hexagonal Ge2Sb2Te5 (P-3m1), holes / r2SCAN + SOC (remark: The undoped crystal's own electrons and holes change the coefficient by 10 μV/K or more up to 10¹⁹ per cm³ at 300 K, up to 10²⁰ at 600 K and up to 10²⁰ at 900 K, and the second set's often at heavier doping and lower temperature too. Those values, of which some even have their sign reversed, hang on the gap, and on giving electrons and holes the same relaxation time. r2SCAN usually makes a gap too narrow. HSE06 gives these bands a gap of 0.09 eV) / Seebeck coefficient (1e+18 cm⁻³ doping, 300 K) 74 uV/K / Seebeck coefficient (1e+19 cm⁻³ doping, 300 K) 137 uV/K / Seebeck coefficient (1e+20 cm⁻³ doping, 300 K) 83 uV/K / Seebeck coefficient (1e+21 cm⁻³ doping, 300 K) 10 uV/K
MnCo3Te4 (P-43m, No. 215), at 300 K / r2SCAN / 50% quantile of the κL-weighted phonon frequency distribution for a 100 nm grain size 39 cm^-1 / 90% quantile of the κL-weighted phonon frequency distribution for a 100 nm grain size 83 cm^-1
CuTa4Ge (I422, No. 97) / PBEsol + SOC / superconducting pairing gap 0.037 meV / superconducting London penetration depth 68 nm / coherence length 1500 nm / Sommerfeld constant γ including the electron-phonon factor (1 + λ) 11 mJ/(K² mol of formula units) / total density of states at EF (spin up + spin down) 0.56 per eV per atom / ħΩ_p 3.4 eV
HgAg2SiSeS3 (Cm, No. 8) / r2SCAN (remark: signs depend on the cell's orientation) / d31 coefficient 1.9 pC/N / d32 coefficient -1.0 pC/N / d33 coefficient -0.1 pC/N / d35 coefficient 1.5 pC/N
Ga7BN8 (Cm, No. 8) / r2SCAN / Fröhlich coupling constant αh 1.3 / dimensionless Fröhlich coupling strength for conduction electrons 0.51
ScSbSe3 (R3m), at 600 K / r2SCAN+rVV10 / 50% quantile of the κL-weighted phonon frequency distribution for a 100 nm grain size 47 cm^-1 / 90% quantile of the κL-weighted phonon frequency distribution for a 100 nm grain size 104 cm^-1
CaC2-type yttrium dicarbide / r2SCAN / average on-site harmonic force constant for yttrium 134 N/m / average on-site harmonic force constant for carbon 391 N/m
Ba2OBr2 (Ibam), holes / r2SCAN + SOC / Seebeck coefficient (1e+18 cm⁻³ doping, 900 K) 828 uV/K / Seebeck coefficient (1e+19 cm⁻³ doping, 900 K) 630 uV/K / Seebeck coefficient (1e+20 cm⁻³ doping, 900 K) 432 uV/K / Seebeck coefficient (1e+21 cm⁻³ doping, 900 K) 236 uV/K
tricalcium uranate (Ca3UO6) (R-3, No. 148) / r2SCAN / 1D u_rms(Ca) at 0 K 0.046 Å / 1D u_rms(U) at 0 K 0.026 Å / 1D u_rms(O) at 0 K 0.059 Å
CuSrAs (P6_3/mmc, No. 194), hole carriers / r2SCAN + SOC (remark: The undoped crystal's own electrons and holes change the coefficient by 10 μV/K or more up to 10¹⁹ per cm³ at 300 K, up to 10¹⁹ at 600 K and up to 10²⁰ at 900 K, and the second set's often at heavier doping and lower temperature too. Those values hang on the gap, and on giving electrons and holes the same relaxation time. r2SCAN usually makes a gap too narrow. HSE06 gives these bands a gap of 0.49 eV) / Seebeck coefficient (1e+18 cm⁻³ doping, 300 K) 84 uV/K / Seebeck coefficient (1e+19 cm⁻³ doping, 300 K) 152 uV/K / Seebeck coefficient (1e+20 cm⁻³ doping, 300 K) 65 uV/K
AgSrF4 (I4/mcm, No. 140), at 300 K / r2SCAN / a-axis κph within one 100 nm crystallite 2.0 W/(m K) / intragranular κ_lat along the b axis (grain size 100 nm) 2.0 W/(m K) / lattice contribution to the thermal conductivity along c within one grain of size 100 nm 2.6 W/(m K)
K2MgMo2O8·2H2O (P-1, No. 2), at 300 K / r2SCAN / median phonon mean free path for heat conduction 12 nm / median group velocity vg of the heat carriers 2.4 km/s / median phonon lifetime (heat-carrying modes) 4.4 ps
Fe3Ge2O8 (P2_1/c, No. 14), at 300 K / r2SCAN+U / median phonon mean free path for heat conduction 70 nm / median group velocity vg of the heat carriers 3.5 km/s / median phonon lifetime (heat-carrying modes) 15 ps
CrEr3S6 (Pnnm, No. 58), at 300 K / r2SCAN / 50% thermal conductivity accumulation frequency 51 cm^-1 / 90% thermal conductivity accumulation frequency 146 cm^-1
Mn3Zn2O8 (P6_3mc, No. 186), at 600 K / r2SCAN+U / 50% thermal conductivity accumulation frequency 81 cm^-1 / 90% thermal conductivity accumulation frequency 262 cm^-1
Al2NiS4 (P4_122, No. 91), at 300 K / r2SCAN / a-axis κph within one 100 nm crystallite 5.3 W/(m K) / intragranular κ_lat along the b axis (grain size 100 nm) 5.3 W/(m K) / lattice contribution to the thermal conductivity along c within one grain of size 100 nm 5.6 W/(m K)